Computed values

At the r²SCAN+SOC level, the (010) facet of ZrTi5C6 [C2/m, #12] (film 13.9 angstroms in thickness) shows a WF of 4.08 eV.